Calculated properties

Compound  Space group  Theory  Remark  Result
molybdenum dioxide (101) (P4$_2$/mnm) deposited on gallium phosphide (110) (F-43m)  -  r2SCAN+rVV10  this method failed a lab check: work of separation  work of separation 0.981 J/m²
PbZr$_x$Sn$_{1-x}$O$_3$ (x = 0.75)/Ba$_x$Sr$_{1-x}$HfO$_3$ (x = 0.5) heterojunction on SrHf$_{0.75}$Ti$_{0.25}$O$_3$(001)  -  a dielectric-dependent hybrid + SOC  -  hole barrier from the first layer into the second 1.15 eV; calculated first layer's gap 3.04 eV; calculated second layer's gap 6.00 eV
magnesium fluoride (110) (P4$_2$/mnm) covered by zinc tin arsenide (101) (I-42d)  -  r2SCAN+rVV10 with HSE06 band edges  -  valence offset (film less substrate) 6.27 eV; conduction offset (film less substrate) -2.72 eV
Mg$_2$NF(001) (I4$_1$/amd) deposited on barium titanate (100) (P4mm)  -  r2SCAN+rVV10  -  work of separation 2.72 J/m²; shortest distance across 1.98 Å; interface dipole -2.27 eV
hexagonal MnFeGa(10-13) surface  #194  r2SCAN meta-GGA  -  surface energy 1.66 J/m2
thallium bismuth sulfide (0001) (R-3m) deposited on indium phosphide (111)B (F-43m)  -  r2SCAN+rVV10  -  work of separation 0.745 J/m²; shortest distance across 2.79 Å; interface dipole -0.871 eV
Fm-3m MgSe(100) on F-43m DyNiSb(100)  -  r2SCAN+rVV10  -  work of separation 1.18 J/m²; shortest distance across 2.48 Å; interface dipole -0.551 eV
Pnnm FeAs2(001) on Pnma LaYO3(110)  -  r2SCAN+rVV10  -  work of separation 1.54 J/m²; shortest distance across 1.84 Å; interface dipole 2.76 eV
nickel ditelluride (0001) (P-3m1) on silicon(111) (Fd-3m)  -  r2SCAN+rVV10 with HSE06 band edges  this method failed a lab check: a barrier's change between two metals on one substrate  electron barrier 0.141 eV; hole barrier 0.974 eV
platinum(001)/Sr-ended orthorhombic perovskite-structured strontium zirconate (010)  -  r2SCAN+rVV10  -  spacing 2.37 Å
tungsten diselenide (0001) (P6$_3$/mmc) covered by sodium oxide (111) (Fm-3m), coincidence cell 2  -  r2SCAN+rVV10 with HSE06 band edges  -  valence offset (film less substrate) 0.333 eV; conduction offset (film less substrate) 2.51 eV
CoPt(001) (P4/mmm) deposited on aluminum antimonide (100) (F-43m)  -  r2SCAN+rVV10  this method failed a lab check: work of separation  work of separation 3.22 J/m²
Nb$_3$Si$_2$(100) (P4/mbm) deposited on titanium nitride (100) (Fm-3m)  -  r2SCAN+rVV10  -  work of separation 2.57 J/m²; shortest distance across 2.09 Å; contact potential 0.570 eV
gallium(001) (Cmce) deposited on hafnium carbide (100) (Fm-3m)  -  r2SCAN+rVV10  -  work of separation 1.79 J/m²; shortest distance across 2.01 Å; contact potential 0.0745 eV
zinc chloride (100) (Pna2$_1$) covered by potassium bismuthide (10-10) (P6$_3$/mmc)  -  r2SCAN+rVV10 with HSE06 band edges  -  valence offset (film less substrate) 4.62 eV; conduction offset (film less substrate) -0.774 eV
ZnO$_2$H$_2$(001) (P2$_1$2$_1$2$_1$) deposited on magnesium orthosilicate (010) (Pnma)  -  r2SCAN+rVV10  -  work of separation 2.33 J/m²; shortest distance across 1.72 Å; interface dipole 0.670 eV
P4/nmm SrTiN2(001) on Fm-3m CaS(100)  -  r2SCAN+rVV10 with HSE06 band edges  -  valence offset (film less substrate) 0.109 eV; conduction offset (film less substrate) -1.37 eV
NbRu(110) (P4/mmm) deposited on SrMg$_2$As$_2$(10-11) (P-3m1)  -  r2SCAN+rVV10  this method failed a lab check: work of separation  work of separation 1.59 J/m²
PtTeS on SnSb2Te4  -  HSE06 with r2SCAN's spin-orbit shift  unreliable, as it has next to no gap  calculated lower sheet's gap 0.585 eV; calculated upper sheet's gap 1.23 eV
P63/mmc Nd(0001) on R-3 BaSnF6(11-20)  -  r2SCAN+rVV10  this method failed a lab check: work of separation  work of separation 3.44 J/m²
amorphous alumina with a HfTi metal gate  -  r2SCAN meta-GGA  a learned potential made the glass  work function of the parted electrode 3.53 eV; unrelaxed work of separation 4.09 J/m²
In$_{0.5625}$Ga$_{0.4375}$As$_{0.25}$P$_{0.75}$/Al$_x$Ga$_{1-x}$As (x = 0.1875) heterojunction on GaAs(001)  -  HSE06 + SOC  -  electron barrier from the first layer into the second 0.158 eV; hole barrier from the first layer into the second -0.149 eV; calculated first layer's gap 1.52 eV; calculated second layer's gap 1.53 eV
MoSi2N4 on InSe  -  r2SCAN+rVV10 with HSE06 band edges  -  electron barrier from the lower sheet into the upper 0.472 eV
LaZn(100) (Pm-3m) deposited on copper(I) bromide (100) (F-43m)  -  r2SCAN+rVV10  -  shortest distance across 2.59 Å; interface dipole -1.79 eV
amorphous Zn$_x$Ba$_{1-x}$O (x = 0.6)/gallium nitride gate stack  -  r2SCAN meta-GGA  a learned potential made the glass  insulator density 5.11 g/cm³; insulator's optical permittivity 3.58
RbLaSe$_2$(0001) (R-3m) deposited on zinc telluride (111)B (F-43m), coincidence cell 2  -  r2SCAN+rVV10  -  work of separation 0.731 J/m²; shortest distance across 2.27 Å; interface dipole -4.67 eV
praseodymium aluminate (11-20) (R-3c) deposited on copper gallium sulfide (110) (I-42d)  -  r2SCAN+rVV10  -  work of separation 1.38 J/m²; shortest distance across 1.89 Å; interface dipole -1.03 eV
scandium monogermanide (111) (Cmcm) deposited on tin selenide (010) (Cmcm)  -  r2SCAN+rVV10  this method failed a lab check: work of separation  work of separation 0.717 J/m²
1L molybdenum disulfide/aluminum(110) interface  -  r2SCAN+rVV10 with HSE06 band edges  this method failed a lab check: a barrier's change between two contacts, against spectra  electron barrier 0.322 eV; hole barrier 1.76 eV
Ti3Mo on amorphous SiO2  -  r2SCAN meta-GGA  a learned potential made the glass  effective work function 3.86 eV; work function of the parted electrode 3.52 eV; unrelaxed work of separation 2.81 J/m²
aluminum(111) (Fm-3m) deposited on MgBe$_2$N$_2$(0001) (P-3m1), coincidence cell 3  -  r2SCAN+rVV10  -  shortest distance across 2.29 Å; interface dipole 1.84 eV
Pnma TiSi(001) on R-3m LaCuO2(01-12)  -  r2SCAN+rVV10  this method failed a lab check: work of separation  work of separation 1.99 J/m²